First-principles data

adsorbed S on the (100) surface of ferromagnetic Ni, lowest-energy site at a coverage of 1.8 S/nm² / rev-vdW-DF2 / largest atomic displacement in the host lattice: 0.07 angstrom / strain energy in the host matrix: 0.08 eV